- lithium aluminide (space group Fd-3m, cubic), disorder due to antisite defects, chemical long-range order 0.00 on a scale from 0 for random to 1 for ordered: GGA-PBEsol (remark: a cell changed shape, which a film might not allow) typical d_NN(Al–Al) 2.78 angstrom, typical interatomic distance from aluminum to the closest lithium atom 2.78 angstrom, typical d_NN(Li–Li) 2.78 angstrom
- HfAl (space group Cmcm), randomly placed Hf atoms on Al sites, 6.2 per 100 lattice sites, or 12% of the Al sites: GGA-PBEsol typical d_NN(Al–Al) 2.63 angstrom, typical interatomic distance from aluminum to the closest hafnium atom 2.84 angstrom, typical d_NN(Hf–Hf) 2.99 angstrom
- CuAl (space group C2/m), randomly placed Cu atoms on Al sites, 12.0 per 100 lattice sites, or 24% of the Al sites: GGA-PBEsol (remark: a cell changed shape, which a film might not allow) typical d_NN(Al–Al) 2.84 angstrom, typical interatomic distance from aluminum to the closest copper atom 2.43 angstrom, typical d_NN(Cu–Cu) 2.47 angstrom
- iridium (space group Fm-3m, cubic), random substitution of iridium by aluminum, 2.9 defects per 100 lattice sites: GGA-PBEsol typical d_NN(Al–Al) 4.48 angstrom, typical interatomic distance from aluminum to the closest iridium atom 2.69 angstrom, typical d_NN(Ir–Ir) 2.70 angstrom
- cobalt monoaluminide (space group Pm-3m, cubic), random substitution of aluminum by cobalt, 12% Al-site defects, equivalent to 6.1 in every 100 lattice sites, spins initialized ferromagnetically: GGA-PBEsol typical d_NN(Al–Al) 2.81 angstrom, typical interatomic distance from aluminum to the closest cobalt atom 2.42 angstrom, typical d_NN(Co–Co) 2.45 angstrom
- YAl (space group Cmcm, orthorhombic), disorder due to antisite defects, chemical long-range order 0.00 on a scale from 0 for random to 1 for ordered: GGA-PBEsol (remark: even the perfect host changes shape in PBEsol, so it may not keep this structure; the lattice partly rebuilt itself on relaxing; a cell changed shape, which a film might not allow) typical d_NN(Al–Al) 2.66 angstrom, typical interatomic distance from aluminum to the closest yttrium atom 2.99 angstrom, typical d_NN(Y–Y) 3.34 angstrom
- W (space group Im-3m), randomly placed Al atoms on W sites, 6.0 per 100 lattice sites: GGA-PBEsol typical d_NN(Al–Al) 3.23 angstrom, typical interatomic distance from aluminum to the closest tungsten atom 2.72 angstrom, typical d_NN(W–W) 2.69 angstrom
- OsAl (space group Pm-3m, cubic), random substitution of aluminum by osmium, defect-to-lattice-site ratio 6.1:100, corresponding to 12% of the aluminum positions: GGA-PBEsol typical d_NN(Al–Al) 2.94 angstrom, typical interatomic distance from aluminum to the closest osmium atom 2.57 angstrom, typical d_NN(Os–Os) 2.64 angstrom
- IrAl (space group Pm-3m, cubic), random substitution of aluminum by iridium, defect-to-lattice-site ratio 2.8:100, corresponding to 6% of the aluminum positions: GGA-PBEsol (remark: a cell changed shape, which a film might not allow) typical d_NN(Al–Al) 2.93 angstrom, typical interatomic distance from aluminum to the closest iridium atom 2.54 angstrom, typical d_NN(Ir–Ir) 2.91 angstrom
- tantalum(III) nitride (space group Fm-3m, cubic), random substitution of tantalum by aluminum, defect-to-lattice-site ratio 2.9:100, corresponding to 6% of the tantalum positions: GGA-PBEsol (remark: the perfect host distorts too) typical d_NN(Al–Al) 3.81 angstrom, typical interatomic distance from aluminum to the closest tantalum atom 3.05 angstrom, typical interatomic distance from aluminum to the closest nitrogen atom 1.98 angstrom, typical d_NN(Ta–Ta) 2.85 angstrom, typical interatomic distance from tantalum to the closest nitrogen atom 2.17 angstrom, typical d_NN(N–N) 2.86 angstrom
- hafnium(III) nitride (space group Fm-3m, cubic), random substitution of hafnium by aluminum, defect-to-lattice-site ratio 5.8:100, corresponding to 12% of the hafnium positions: GGA-PBEsol typical d_NN(Al–Al) 3.07 angstrom, typical interatomic distance from aluminum to the closest hafnium atom 3.11 angstrom, typical interatomic distance from aluminum to the closest nitrogen atom 2.08 angstrom, typical d_NN(Hf–Hf) 3.13 angstrom, typical interatomic distance from hafnium to the closest nitrogen atom 2.22 angstrom, typical d_NN(N–N) 3.04 angstrom
- Mo3Al (space group Pm-3n, cubic), random substitution of molybdenum by aluminum, defect-to-lattice-site ratio 12.0:100, corresponding to 16% of the molybdenum positions: GGA-PBEsol typical d_NN(Al–Al) 2.72 angstrom, typical interatomic distance from aluminum to the closest molybdenum atom 2.71 angstrom, typical d_NN(Mo–Mo) 2.43 angstrom